Calculated properties

r²SCAN+U gives K5Pu3O12 [P-62m] a net moment of 0.25 μB/atom.

r²SCAN+rVV10 gives CeKSeS [R3m] a net moment of 0.25 μB/atom.

r2SCAN predicts that tetragonal Fe2IrPt [P4/mmm] has a net moment of 0.00 μB/atom.

r2SCAN predicts that Gd2SeCl4 [C2/c] has a net moment of 0.00 μB/atom.

r²SCAN+rVV10 gives NpAc$_3$Rb$_4$Te$_8$ [R$\bar{3}$m] a net moment of 0.25 μB/atom.

r²SCAN+rVV10 predicts that Pu$_2$TlLiTe$_4$ [Cm] has a net moment of 0.62 μB/atom.

r2SCAN predicts that Ir$_3$Rh$_3$Cr$_2$ [Pmmm] has a net moment of 0.36 μB/atom.

r²SCAN+U gives MnCaF$_4$ [I4/mcm] a net moment of 0.00 μB/atom.

r2SCAN gives Fe4Pt5 [I4/mmm] a net moment of 1.66 μB/atom.

r2SCAN gives Zr2Co12P7 [P-6] a net moment of 0.35 μB/atom.

r2SCAN gives Ni6Pt [C2/m] a net moment of 0.70 μB/atom.

r2SCAN gives MgAgSrF$_6$ [P4$_2$nm] a net moment of 0.00 μB/atom.

r²SCAN+U gives Cu$_2$AgCaCl$_6$ [P$\bar{1}$] a net moment of 0.00 μB/atom.

r²SCAN+rVV10 predicts that Cs2PaCl6 [Fm-3m] has a net moment of 0.11 μB/atom.

r2SCAN gives RhBi$_3$O$_7$ [C222$_1$] a net moment of 0.00 μB/atom.

r²SCAN+U+rVV10 gives VZrO$_2$Cl$_2$ [Pmm2] a net moment of 0.00 μB/atom.

r2SCAN gives Li3Bi2PuSe6 [C2/m] a net moment of 0.00 μB/atom.

r²SCAN+U+rVV10 gives N$_2$H$_8$MoF$_6$ [P$\bar{3}$m1] a net moment of 0.12 μB/atom.

r²SCAN+U gives UMgF$_6$ [Fm$\bar{3}$m] a net moment of 0.25 μB/atom.

r²SCAN+U predicts that Fe$_4$BaO$_7$ [P6$_3$/m] has a net moment of 0.00 μB/atom.

r²SCAN+rVV10 predicts that Ta2NbMoTe8 [Imm2] has a net moment of 0.00 μB/atom.

r2SCAN gives Co$_3$Te$_2$Se$_2$ [C2/m] a net moment of 0.00 μB/atom.

r2SCAN predicts that Cu$_6$Ag$_4$F$_{19}$ [I23] has a net moment of 0.00 μB/atom.

r2SCAN predicts that MgRh2PdB [P4/mmm] has a net moment of 0.13 μB/atom.